First-principles data

| Crystal | Symmetry | System | Theory | Remark | Result |
|---|---|---|---|---|---|
| tetragonal NbAs | #109 | freestanding 1.13 nm (112) film, thickness: 10 atomic layers, non-equivalent faces, top termination: Nb, top-side adsorbate: F (ordered, 3.2 atoms/nm²), T = 300 K, J ∥ [1-10] | PBEsol + non-self-consistent spin-orbit coupling on rescaled r2SCAN geometries | not checked against measurements; functionals differ widely on its moments | ballistic Landauer conductance per width 3.06 G₀/nm; Sharvin conductance per unit cross section GSh/A 0.211 ×10¹⁵ S/m²; bulk-normalized ballistic conductance per area 4.04; σ/σ_bulk in the constant relaxation time approximation with τ = τ_bulk 1.72 |
| Ag | Fm-3m | free-standing 0.71 nm thick (111) film, 3 atomic layers, with 6.9 O atoms/nm² adsorbed in an ordered layer on the top face, 300 K, current along [1-21] | PBEsol on rescaled r2SCAN geometries | not checked against measurements | ballistic Landauer conductance per width 5.67 G₀/nm; Sharvin conductance per unit cross section GSh/A 0.626 ×10¹⁵ S/m²; bulk-normalized ballistic conductance per area 0.707; σ/σ_bulk in the constant relaxation time approximation with τ = τ_bulk 0.366; ratio of majority-spin to total ballistic conductance 55 %; fraction of the adsorbate-free film's ballistic conductance along the same lattice direction 0.674 |
| cubic AlPt | #198 | freestanding 0.73 nm (100) film, ordered adsorption of 4.2 H atoms per nm² on the upper surface of a film 6 atomic layers thick, both surfaces ending in Al/Pt and cut 0.92 Å above the next Al/Pt layer, current flow at 300 K along the in-plane <100> direction that conducts less | r2SCAN meta-GGA | not checked against measurements | ballistic-limit G/W (chemical potential shift Δμ = -0.2 eV) 3.20 G₀/nm; ballistic-limit G/W (chemical potential shift Δμ = -0.1 eV) 2.89 G₀/nm; ballistic-limit G/W (chemical potential shift Δμ = +0.1 eV) 4.12 G₀/nm; ballistic-limit G/W (chemical potential shift Δμ = +0.2 eV) 4.54 G₀/nm |
| trigonal Al3Pd2 | #164 | freestanding 0.52 nm (0001) film, 5 atomic layers thick, terminated on each side by Al 1.02 Å above the next Pd plane before relaxation, current in the [1-100] direction at 300 K | RPBE on rescaled r2SCAN geometries | not checked against measurements | ballistic-limit G/W (chemical potential shift Δμ = -0.2 eV) 5.76 G₀/nm; ballistic-limit G/W (chemical potential shift Δμ = -0.1 eV) 5.36 G₀/nm; ballistic-limit G/W (chemical potential shift Δμ = +0.1 eV) 4.13 G₀/nm; ballistic-limit G/W (chemical potential shift Δμ = +0.2 eV) 4.62 G₀/nm |
| cubic AlSc | #221 | freestanding 0.68 nm (111) film, thickness 7 atomic layers, two Al-terminated surfaces, T = 300 K, I ∥ [10-1] | r2SCAN meta-GGA | not checked against measurements | ballistic Landauer conductance per width 3.14 G₀/nm; Sharvin conductance per unit cross section GSh/A 0.357 ×10¹⁵ S/m²; bulk-normalized ballistic conductance per area 0.924; σ/σ_bulk in the constant relaxation time approximation with τ = τ_bulk 0.619 |
| cubic AlOs | #221 | freestanding 2.97 nm (110) film, 14 atomic layers thick, [1-10] transport direction, T = 300 K | RPBE on rescaled r2SCAN geometries | not checked against measurements | ballistic Landauer conductance per width 36.1 G₀/nm; Sharvin conductance per unit cross section GSh/A 0.933 ×10¹⁵ S/m²; bulk-normalized ballistic conductance per area 0.700; σ/σ_bulk in the constant relaxation time approximation with τ = τ_bulk 0.539 |
| hexagonal TaN | #187 | freestanding 0.72 nm (0001) film, 5 atomic layers, Ta-terminated on both sides, ordered H adlayer of 6.7 atoms/nm² on the top surface, T = 300 K, transport along [11-20] | RPBE on rescaled r2SCAN geometries | not checked against measurements; functionals differ widely on its moments | ballistic Landauer conductance per width 4.63 G₀/nm; Sharvin conductance per unit cross section GSh/A 0.492 ×10¹⁵ S/m²; bulk-normalized ballistic conductance per area 11.9; σ/σ_bulk in the constant relaxation time approximation with τ = τ_bulk 10.1; fraction of the adsorbate-free film's ballistic conductance along the same lattice direction 0.565 |
| cubic Rh | #225 | freestanding 3.08 nm (111) film, 14 atomic planes, ordered array of 8 O adatoms per nm² on the upper surface, at 300 K, current flow in the [1-21] direction | RPBE on rescaled r2SCAN geometries | not checked against measurements | ballistic-limit G/W (chemical potential shift Δμ = -0.2 eV) 63.9 G₀/nm; ballistic-limit G/W (chemical potential shift Δμ = -0.1 eV) 64.1 G₀/nm; ballistic-limit G/W (chemical potential shift Δμ = +0.1 eV) 61.0 G₀/nm; ballistic-limit G/W (chemical potential shift Δμ = +0.2 eV) 61.8 G₀/nm |
| trigonal Ta2N | #164 | freestanding 1.17 nm (01-11) film, 15 atomic layers thick, terminated on each side by Ta 0.18 Å above the next N plane before relaxation, current in the [11-2-3] direction at 300 K | r2SCAN meta-GGA | not checked against measurements | ballistic Landauer conductance per width 8.69 G₀/nm; Sharvin conductance per unit cross section GSh/A 0.576 ×10¹⁵ S/m²; bulk-normalized ballistic conductance per area 0.663; σ/σ_bulk in the constant relaxation time approximation with τ = τ_bulk 0.361 |
| TiSi2 | Fddd | free-standing 0.62 nm thick (010) film, with a the shortest axis and c the longest, 9 atomic layers, both faces Si-terminated and cut 0.72 Å above the next Ti layer, with 4.9 O atoms/nm² adsorbed in an ordered layer on the top face, 300 K, current along [100] | r2SCAN meta-GGA | not checked against measurements; very sensitive to the Fermi level | ballistic Landauer conductance per width 1.51 G₀/nm; Sharvin conductance per unit cross section GSh/A 0.190 ×10¹⁵ S/m²; bulk-normalized ballistic conductance per area 0.283; σ/σ_bulk in the constant relaxation time approximation with τ = τ_bulk 0.111; fraction of the adsorbate-free film's ballistic conductance along the same lattice direction 0.376 |
| tetragonal NbP | #109 | freestanding 1.09 nm (112) film, thickness: 10 atomic layers, non-equivalent faces, top termination: Nb, top-side adsorbate: N (ordered, 3.4 atoms/nm²), T = 300 K, J ∥ [1-10] | RPBE on rescaled r2SCAN geometries | not checked against measurements; functionals differ widely on its moments | ballistic Landauer conductance per width 2.12 G₀/nm; Sharvin conductance per unit cross section GSh/A 0.150 ×10¹⁵ S/m²; bulk-normalized ballistic conductance per area 2.18; σ/σ_bulk in the constant relaxation time approximation with τ = τ_bulk 0.676; ratio of majority-spin to total ballistic conductance 49 %; fraction of the adsorbate-free film's ballistic conductance along the same lattice direction 0.600 |
| cubic NiSi2 | #225 | freestanding 1.24 nm (111) film, 12 atomic planes, both sides ending in Si 0.78 Å above the adjacent Ni plane as cut, ordered N overlayer adsorbed on the upper side at 8 atoms nm⁻², current in the [10-1] direction at 300 K | RPBE on rescaled r2SCAN geometries | not checked against measurements | ballistic-limit G/W (chemical potential shift Δμ = -0.2 eV) 6.05 G₀/nm; ballistic-limit G/W (chemical potential shift Δμ = -0.1 eV) 5.88 G₀/nm; ballistic-limit G/W (chemical potential shift Δμ = +0.1 eV) 6.70 G₀/nm; ballistic-limit G/W (chemical potential shift Δμ = +0.2 eV) 7.47 G₀/nm |
| Os | P63/mmc | free-standing 0.65 nm thick (0001) film, 3 atomic layers, with 7.7 N atoms/nm² adsorbed in an ordered layer on the top face, 300 K, current along [11-20] | PBEsol + non-self-consistent spin-orbit coupling on rescaled r2SCAN geometries | not checked against measurements | ballistic Landauer conductance per width 8.99 G₀/nm; Sharvin conductance per unit cross section GSh/A 1.08 ×10¹⁵ S/m²; bulk-normalized ballistic conductance per area 0.956; σ/σ_bulk in the constant relaxation time approximation with τ = τ_bulk 0.534; fraction of the adsorbate-free film's ballistic conductance along the same lattice direction 0.741 |
| AuAl2 | Fm-3m | free-standing 1.73 nm thick (111) film, 15 atomic layers, both faces Al-terminated and cut 0.87 Å above the next Au layer, 300 K, current along [1-21] | PBEsol + non-self-consistent spin-orbit coupling on rescaled r2SCAN geometries | not checked against measurements | ballistic Landauer conductance per width 11.8 G₀/nm; Sharvin conductance per unit cross section GSh/A 0.528 ×10¹⁵ S/m²; bulk-normalized ballistic conductance per area 0.764; σ/σ_bulk in the constant relaxation time approximation with τ = τ_bulk 0.622 |
| WC | P-6m2 | free-standing 1.28 nm thick (0001) film, 9 atomic layers, both faces W-terminated, with 6.8 Cl atoms/nm² adsorbed in an ordered layer on the top face, 300 K, current along [11-20] | PBEsol + non-self-consistent spin-orbit coupling on rescaled r2SCAN geometries | not checked against measurements; the adsorbed atoms are so close that they probably repel and overlap | ballistic Landauer conductance per width 6.24 G₀/nm; Sharvin conductance per unit cross section GSh/A 0.380 ×10¹⁵ S/m²; bulk-normalized ballistic conductance per area 1.27; σ/σ_bulk in the constant relaxation time approximation with τ = τ_bulk 1.05; fraction of the adsorbate-free film's ballistic conductance along the same lattice direction 0.887 |
| NiAl | Pm-3m | free-standing 5.06 nm thick (110) film, 25 atomic layers, 300 K, current along [001] | RPBE on rescaled r2SCAN geometries | not checked against measurements | ballistic-limit G/W (chemical potential shift Δμ = -0.2 eV) 60.9 G₀/nm; ballistic-limit G/W (chemical potential shift Δμ = -0.1 eV) 60.5 G₀/nm; ballistic-limit G/W (chemical potential shift Δμ = +0.1 eV) 57.7 G₀/nm; ballistic-limit G/W (chemical potential shift Δμ = +0.2 eV) 56.0 G₀/nm |
| tetragonal Al3Ru2 | #139 | freestanding 0.22 nm (110) film, 1 atom thick, at 300 K, current in the [1-1-1] direction | PBEsol on rescaled r2SCAN geometries | not checked against measurements | ballistic-limit G/W (chemical potential shift Δμ = -0.2 eV) 2.76 G₀/nm; ballistic-limit G/W (chemical potential shift Δμ = -0.1 eV) 2.59 G₀/nm; ballistic-limit G/W (chemical potential shift Δμ = +0.1 eV) 2.24 G₀/nm; ballistic-limit G/W (chemical potential shift Δμ = +0.2 eV) 2.07 G₀/nm |
| cubic Cu | #225 | freestanding 1.07 nm (100) film, 6 atomic planes, ordered array of 7.8 N adatoms per nm² on the upper surface, at 300 K, current flow in the [001] direction | RPBE on rescaled r2SCAN geometries | not checked against measurements | ballistic Landauer conductance per width 8.87 G₀/nm; Sharvin conductance per unit cross section GSh/A 0.624 ×10¹⁵ S/m²; bulk-normalized ballistic conductance per area 0.594; σ/σ_bulk in the constant relaxation time approximation with τ = τ_bulk 0.457; fraction of the adsorbate-free film's ballistic conductance along the same lattice direction 0.635 |
| HfSi2 | Cmcm | free-standing 1.09 nm thick (001) film, 6 atomic layers, 300 K, current along [1-10] | PBEsol + non-self-consistent spin-orbit coupling on rescaled r2SCAN geometries | not checked against measurements | ballistic Landauer conductance per width 3.85 G₀/nm; Sharvin conductance per unit cross section GSh/A 0.275 ×10¹⁵ S/m²; bulk-normalized ballistic conductance per area 1.08; σ/σ_bulk in the constant relaxation time approximation with τ = τ_bulk 1.21 |
| Mo2N | I41/amd | free-standing 0.85 nm thick (100) film, 4 atomic layers, 300 K, current along [001] | RPBE on rescaled r2SCAN geometries | not checked against measurements | ballistic-limit G/W (chemical potential shift Δμ = -0.2 eV) 5.46 G₀/nm; ballistic-limit G/W (chemical potential shift Δμ = -0.1 eV) 4.38 G₀/nm; ballistic-limit G/W (chemical potential shift Δμ = +0.1 eV) 4.65 G₀/nm; ballistic-limit G/W (chemical potential shift Δμ = +0.2 eV) 5.98 G₀/nm |
| OsSi | Pm-3m | free-standing 2.29 nm thick (110) film, 11 atomic layers, 300 K, current along [001] | PBEsol + non-self-consistent spin-orbit coupling on rescaled r2SCAN geometries | not checked against measurements | ballistic-limit G/W (chemical potential shift Δμ = -0.2 eV) 18.4 G₀/nm; ballistic-limit G/W (chemical potential shift Δμ = -0.1 eV) 17.4 G₀/nm; ballistic-limit G/W (chemical potential shift Δμ = +0.1 eV) 13.3 G₀/nm; ballistic-limit G/W (chemical potential shift Δμ = +0.2 eV) 13.1 G₀/nm |
| cubic Ni | #225 | freestanding 2.94 nm (100) film, 17 atomic layers thick, [001] transport direction, T = 300 K | RPBE on rescaled PBEsol geometries | not checked against measurements | ballistic Landauer conductance per width 59.5 G₀/nm; Sharvin conductance per unit cross section GSh/A 1.53 ×10¹⁵ S/m²; bulk-normalized ballistic conductance per area 0.865; σ/σ_bulk in the constant relaxation time approximation with τ = τ_bulk 0.833; ratio of majority-spin to total ballistic conductance 31 % |
| Cu2Al3 | P-3m1 | free-standing 0.41 nm thick (11-20) film, 2 atomic layers, 300 K, current along [1-100] | RPBE on rescaled r2SCAN geometries | not checked against measurements | ballistic-limit G/W (chemical potential shift Δμ = -0.2 eV) 4.00 G₀/nm; ballistic-limit G/W (chemical potential shift Δμ = -0.1 eV) 4.05 G₀/nm; ballistic-limit G/W (chemical potential shift Δμ = +0.1 eV) 4.07 G₀/nm; ballistic-limit G/W (chemical potential shift Δμ = +0.2 eV) 3.90 G₀/nm |
| Al3Zr | I4/mmm | free-standing 5.38 nm thick (001) film, D023 structure, 37 atomic layers, both faces Al-terminated and cut 2.14 Å above the next Al/Zr layer, 300 K, current along [010] | RPBE on rescaled r2SCAN geometries | not checked against measurements | ballistic Landauer conductance per width 30.2 G₀/nm; Sharvin conductance per unit cross section GSh/A 0.430 ×10¹⁵ S/m²; bulk-normalized ballistic conductance per area 1.01; σ/σ_bulk in the constant relaxation time approximation with τ = τ_bulk 0.942 |